- tetragonal Ga3GeMg (P4/nmm): DFT-r2SCAN mean atomic volume 18.9 A^3/atom
- BeAs (F-43m): r²SCAN+rVV10, from the optical spectrum intraband plasma frequency 7.29 eV